Calculated properties

## ordered Ta0.5Nb0.5N (Fmmm)
HSE06 hybrid DFT results
calculated bandgap energy: 0.0 eV

## O4PtSrZn (P2/m)
r²SCAN+D3(BJ) results
calculated bandgap energy: 1.9 eV

## SbAlO3 (R3m)
SCAN0 results
calculated bandgap energy: 5.2 eV

## Al4AsInSb4 (R3m), under uniaxial strain of -0.75% in the [11-20] direction
rVV10 results
calculated bandgap energy: 0.0 eV

## Ag2CuSbTe4 (I-42m)
mBEEF results
calculated bandgap energy: 0.0 eV

## Li2N2Ti (P-3m1)
QSGW results
calculated bandgap energy: 2.2 eV

## Cu2GeMgTe4 (I-42m)
TASK results
calculated bandgap energy: 0.6 eV

## Ag2HgS3SeSn (Cm), under uniaxial strain of -2% in the [010] direction
HSE06 hybrid DFT results
calculated bandgap energy: 0.9 eV

## CuBiS2 (Pnma), -1.6% uniaxial strain along [001]
HSE06 hybrid DFT results
calculated bandgap energy: 1.3 eV
expt.: unstrained CuBiS2 (Pnma): band gap = 1.65 eV

## ordered Rb0.5K1.5Se (P-4m2)
B1WC results
calculated bandgap energy: 2.9 eV

## P2ScTiV2 (I4mm), cell parameters taken from ScZrV2P2
DFT (PBEsol) results
calculated bandgap energy: 0.0 eV

## AlAu (Cm)
r2SCAN meta-GGA results
calculated bandgap energy: 0.0 eV
expt.: AlAu (monoclinic B31, P21/m): band gap = 0 eV (metallic, no gap)

## Ge3Y (Cmcm), under uniaxial strain of +2% in the [010] direction
DFT-LDA results
calculated bandgap energy: 0.0 eV

## Ge2In (C2/m)
HISS results
calculated bandgap energy: 0.0 eV

## Cu2GeSTe2 (Imm2)
HSE06 hybrid DFT results
calculated bandgap energy: 0.0 eV

## AsCoO4 (C2/m), (100)-plane biaxial strain: -1.2%
HSE06+D3(BJ) results
calculated bandgap energy: 4.4 eV